{"formula": "ordered Sn0.125Ge0.125Si0.75", "sg": "Cm", "xc": "GAM", "formation energy [eV/atom]": 0.10}
{"formula": "InGaS2Se", "sg": "Cm", "xc": "hybrid DFT (HSE06)", "formation energy [eV/atom]": -0.69}
{"formula": "AgLi2AsS4", "sg": "I-42m", "xc": "RPA@r2SCAN", "formation energy [eV/atom]": -0.79}
{"formula": "AgCu7P4", "sg": "P-43m", "xc": "PET-MAD-S 1.6 (machine-learned potential)", "formation energy [eV/atom]": -0.03}
{"formula": "HgZn5S4Te2", "sg": "R3", "xc": "DFT-PBEsol", "formation energy [eV/atom]": -0.55}
{"formula": "IrCsRb2O6", "sg": "Fm-3m", "xc": "DFT (LDA)", "formation energy [eV/atom]": -1.20}
{"formula": "ZrSc2ZnN4", "sg": "I-4", "xc": "DFT (r2SCAN)", "formation energy [eV/atom]": -1.44}
{"formula": "PbHgF6", "sg": "R-3", "xc": "hybrid DFT (HSE06)", "remark": "doubtful: it relaxed to a cell whose proportions differ from the given one's by over 8%", "formation energy [eV/atom]": -1.79}
{"formula": "RhHfLiGe", "sg": "F-43m", "xc": "DFT (r2SCAN)", "formation energy [eV/atom]": -0.79}
{"formula": "CoFeRe", "sg": "P3m1", "xc": "DFT-PBEsol", "formation energy [eV/atom]": 0.17}
{"formula": "barium fluorogermanate", "sg": "R-3m", "xc": "vdW-DF2", "formation energy [eV/atom]": -3.26}
{"formula": "MoHf3Se5Te3", "sg": "P3m1", "xc": "rVV10", "formation energy [eV/atom]": -0.84}
{"formula": "Sc2N", "sg": "P6_3mc", "xc": "DFT (LDA)", "formation energy [eV/atom]": -1.61}
{"formula": "ordered Cu2MgSi0.5Ge0.5S4", "sg": "Pm", "xc": "AM05", "remark": "doubtful: it includes the strain energy of another functional's geometry", "formation energy [eV/atom]": -0.61}
{"formula": "Au3CsTe2", "sg": "P-3m1", "xc": "WC", "remark": "doubtful: it includes the strain energy of another functional's geometry", "formation energy [eV/atom]": -0.29}
{"formula": "ordered Hf0.75Ti0.25P", "sg": "P3m1", "xc": "DFT-PBEsol", "formation energy [eV/atom]": -1.35}
{"formula": "CuRu2Sc3", "sg": "Cmmm", "xc": "hybrid DFT (HSE06)", "remark": "doubtful: it includes the strain energy of another functional's geometry", "formation energy [eV/atom]": -0.64}
{"formula": "SbAlO2S", "sg": "P4mm", "xc": "MACE-MPA-0 (machine-learned potential)", "formation energy [eV/atom]": -1.69}
{"formula": "SnMg2SrSi", "sg": "I4mm", "xc": "DFT (LDA)", "formation energy [eV/atom]": -0.44}
{"formula": "MgSn5", "sg": "Cmmm", "xc": "hybrid DFT (HSE06)", "remark": "doubtful: it relaxed to a cell whose proportions differ from the given one's by over 8%", "formation energy [eV/atom]": 0.09}
{"formula": "Ca2RuN2", "sg": "I4/mmm", "xc": "DFT (r2SCAN)", "formation energy [eV/atom]": -0.71}
{"formula": "PbMgSr2Te4", "sg": "P2/m", "xc": "DFT (LDA)", "remark": "doubtful: it includes the strain energy of another functional's geometry", "formation energy [eV/atom]": -1.11}
{"formula": "Al2Ga2N3Sb", "sg": "C2", "xc": "hybrid DFT (HSE06)", "formation energy [eV/atom]": -0.35}
{"formula": "InPt2Ta2", "sg": "I4/mmm", "xc": "DFT-PBEsol", "formation energy [eV/atom]": -0.43}
{"formula": "InGaS2Te", "sg": "Cc", "xc": "PET-OMat-S (machine-learned potential)", "formation energy [eV/atom]": -0.49}
{"formula": "ordered Hg0.25Mg0.5Zn0.25Se0.25Te0.75", "sg": "Amm2", "xc": "hybrid DFT (HSE06)", "formation energy [eV/atom]": -0.77}
{"formula": "BeHg3SeTe3", "sg": "Pmm2", "xc": "r2SCAN-L", "formation energy [eV/atom]": -0.19}
{"formula": "PbSn2Te2Se", "sg": "C2", "xc": "hybrid DFT (HSE06)", "remark": "doubtful: it includes the strain energy of another functional's geometry", "formation energy [eV/atom]": -0.37}
{"formula": "In2CdGeSbAs3", "sg": "Cm", "xc": "r2SCAN+D3(BJ)", "remark": "doubtful: it includes the strain energy of another functional's geometry", "formation energy [eV/atom]": -0.19}
{"formula": "stannic selenide", "sg": "Fd-3m", "xc": "MACE-MPA-0 (machine-learned potential)", "formation energy [eV/atom]": -0.37, "expt.": "SnSe2 (P-3m1): formation enthalpy = -124.7 kJ/mol (298 K)"}
{"formula": "TiWGeSi3", "sg": "P4mm", "xc": "r2SCAN+SOC", "formation energy [eV/atom]": -0.23}
{"formula": "Nb2Hf2TiTaSi4", "sg": "P2/m", "xc": "PET-OMat-S (machine-learned potential)", "formation energy [eV/atom]": -0.74}